Calculated properties

Sc₃InO₂ (space group Pmmn, orthorhombic) / r2SCAN / C44: 10.2 GPa / C55: 43.7 GPa / C66: 61.7 GPa